First-principles data

Q: What does LDA give for a neutral Cl monovacancy (site 2 of 2) in K5Cl4I (C2/m) (30 atoms per supercell) (remark: doubtful: the moment doesn't fit the electron count, so bands are partly filled on this k-mesh)?
A: The calculated widest gap near the Fermi level is 2.383 eV and the calculated gap between filled and empty levels is 0.000 eV.

Task: estimate the LAK result for Zn substituting for Mg in rutile MgF2 (P42/mnm) (1 in 8).
Answer: calculated widest gap near the Fermi level 6.702 eV and calculated gap between filled and empty levels 6.702 eV
Experimentally, undoped MgF2 (P42/mnm) has a band gap of 12.0 eV.

Task: estimate the PBE+D3(BJ) result for Li replacing Zn in ZnSiN2 (zinc silicon nitride) (R3m) (+0.8% biaxial strain in the (0001) plane (indexed on the ordered cell), 1 in 7).
Answer: calculated widest gap near the Fermi level 0.877 eV and calculated gap between filled and empty levels 0.000 eV

Task: estimate the HSE03 result for 3C-carborundum.
Answer: calculated widest gap near the Fermi level 2.033 eV and calculated gap between filled and empty levels 2.033 eV
When SiC (F-43m) is measured, the band gap is 2.4 eV (3C, zincblende, 298 K).